DFT results

According to PBEsol+D3, rhombohedral SrBa$_{2}$Si$_{3}$O$_{9}$ (space group R-3m, no. 166) (remark: doubtful: it includes the strain energy of another functional's geometry) has an energy of mixing from BaSiO3 and SrSiO3 in the R-3m structure of 12.43 meV/atom.